aqueous-phase oxidation of the germanium–hydrogen bond of GeH(GeH3)F-H, a cluster representing germanium, by peroxyacetic acid, 3 extra explicit H2O, [etchant] = 1 M, multistep oxidation pathway by PBE0-D3(BJ)/SMD//B3LYP-D4 (remark: this method missed its lab check; the change with temperature is unreliable; B3LYP-D4 and ωB97M-V disagree, so the saddle may be misplaced; ωB97M-V's barriers for Ge and SiGe are far above those from measured etch rates) => lg(k/s⁻¹) per bond from Eyring theory at 80 °C and c(etchant) = 1 mol/L -4.1
H adlayer on PtSi(011) with Si termination, indexed with b < a < c, in-plane cell area 1.58 nm² by r²SCAN+rVV10//rev-vdW-DF2 (remark: not checked against measurements; the surface itself rearranges) => ΔEf per adsorbate at 15.2 nm^-2 vs. H2(g), mean -0.16 eV, ΔEf per adsorbate at 17.7 nm^-2 vs. H2(g), mean -0.06 eV, ΔEf per adsorbate at 20.3 nm^-2 vs. H2(g), mean 0.02 eV, ΔEf per adsorbate at 23.4 nm^-2 vs. H2(g), mean 0.14 eV
Si dangling-bond defect (nearest neighbors: two O, one Si) near the Si0.75Ge0.25(110)/SiO2 interface with the Si0.75Ge0.25 epitaxially strained to Si, 1.4 Å into the amorphous SiO2 from interface 1, total charge 0, reaction: Si-H + H2O → Si-OH + H2 by r²SCAN+rVV10 + transition-state theory with a kT/h prefactor (remark: one path at one site in one model; the products have a lower arrangement; not checked against measurements) => log10(k_rev/s⁻¹) with zero-point energy correction at 125 °C -8.7, log10(k_rev/s⁻¹) with zero-point energy correction at 400 °C 0.4
the gas-phase oxidative addition Ir(CH2CHCH2)(CO)2 + H2 → IrH2(CH2CHCH2)(CO)2 by ωB97X-D3(BJ) => entropy of the singlet transition state for step 1 of 2 relative to the separated reactants at 298 K and 1 bar -101.6 J/(mol K), zero-point energy contribution to the transition-state enthalpy relative to the separated reactants (singlet pathway, step 1 of 2) 4.5 kJ/mol
diamond-cubic germanium, point defect N_{Ge}, ground-state configuration in each charge state by HSE06 => Fermi level above EV at which the stable charge state changes between +1 and 0, for a hydrostatic volume change of -1.5% 0.249 eV, Fermi level above EV at which the stable charge state changes between +1 and 0, for a hydrostatic volume change of +1.5% 0.223 eV, ε(+1/0) − E_VBM at -2% (001) biaxial strain, lowest-energy orientation 0.148 eV, ε(+1/0) − E_VBM at +2% (001) biaxial strain, lowest-energy orientation 0.029 eV, ε(+1/0) − E_VBM for the lowest-energy orientation under [110] uniaxial stress at -1% strain 0.171 eV, ε(+1/0) − E_VBM for the lowest-energy orientation under [110] uniaxial stress at +1% strain 0.183 eV
reaction NbH2Cp2* → NbH2(Cp)* + (Cp)* on Si-terminated NbSi2(10-12) by harmonic transition-state theory on RPBE//rev-vdW-DF2 (remark: the surface itself rearranges; a much lower path may exist; the saddle is mainly another motion than the bond's breaking) => base-10 logarithm of the per-site reverse rate constant in s⁻¹ at 300 °C and unit coverages -12.0
F-precovered Rh(111) (11.9 × 10¹⁴ F cm⁻²): N2* → 2 N*, in-plane cell area 1.01 nm² by rev-vdW-DF2 (remark: not checked against measurements) => energy of reaction with all species adsorbed separately 1.23 eV
amorphous In-Ga-Zn oxide (In:Ga:Zn = 5:1:3), In atom (bonded to 5 O; 3.50 Å from the defect) at an O vacancy (charge +2; the missing O was bonded to 2 In and 1 Zn; nearest metals Zn at 2.0 Å, In at 2.4 Å, In at 2.5 Å, In at 3.4 Å and In at 3.5 Å) by r2SCAN (remark: not checked against measurements; a learned potential made the glass; without the cell's charged background, about 0.2 eV higher per unit of positive charge; with the core hole its sign may differ) => ΔEB(In 1s, initial state) with respect to the pristine-film In average 0.25 eV, initial-state In 1s core-level binding energy shift relative to the same atom in the defect-free structure 0.00 eV
tetragonal germanium dioxide, interstitial Ru diffusion, path: the lowest for long-range travel along one line, charge +2 by PBEsol (remark: not checked against measurements) => Em 2.63 eV
B-tantalum pentoxide, point defect Pt_{i} by DD-RSH-CAM => closest platinum–oxygen distance, charge state +6 1.92 Å, closest platinum–oxygen distance, charge state +5 1.93 Å, closest platinum–oxygen distance, charge state +4 1.93 Å, closest platinum–oxygen distance, charge state +2 1.98 Å, closest platinum–oxygen distance, charge state 0 1.96 Å
neutral Al atom interacting with a neutral Hf atom in vacuum, different orbitals for different spins, lowest state found by scalar-relativistic PBE0 (remark: unlike r2SCAN's) => 2M_S at R = 0.6 Å 1
a-SiO2 (4.1 OH/nm²), reaction OH* + AcOH → OAc* + H2O (AcOH = acetic acid), 1.45 nm² supercell, gas pressure 10 Pa by transition-state theory on HSE06-D3(BJ)//r²SCAN+rVV10 (remark: not checked against measurements; one patch of a glass that a learned potential made; the slab has a lower form) => Ea for desorption of the gaseous product (Arrhenius, 250 °C) 0.45 eV, log10 of the desorption rate constant of the gaseous product in s⁻¹ at 250 °C 11.2
wurtzite AlN with B on 4.17% of the cation sites, (0001) film at 0% biaxial strain, one quasi-random Al46B2N48 cell by LDA (remark: the same calculation in r2SCAN+rVV10 missed its lab check) => piezoelectric coupling coefficient kt^2 7.5 %
Zr3O in R32, DFT-r2SCAN optimised crystal structure by r²SCAN + Boltzmann transport with a constant mean free path (remark: this method missed its lab check; the bands' parts of the mean Hall coefficient nearly cancel, so unequal scattering could change even its sign; so anisotropic that a polycrystal's value can lie far from the mean) => apparent carrier concentration from the magnitude of the mean Hall coefficient at 295 K 2.33 ×10²² cm⁻³, Hall mobility μH at 295 K per nanometer of mean free path 0.636 cm² V⁻¹ s⁻¹
wurtzite AlN with Mg on 16.7% of the cation sites and Zr on 16.7% of the cation sites, (0001) film at +1% biaxial strain, one quasi-random Al32Mg8Zr8N48 cell by LDA (remark: not checked against measurements) => lattice constant a 3.259 Å, cell parameter c 4.923 Å
In-doped wurtzite GaN with In on 16.7% of cation sites, single-domain (0001) epitaxial film, 0% biaxial strain, alloy modeled by one Ga40In8N48 SQS by r2SCAN (remark: the same calculation in r2SCAN+rVV10 missed its lab check) => effective thin-film piezoelectric coefficient d33,f (substrate-clamped, along the surface normal) 2.32 pm/V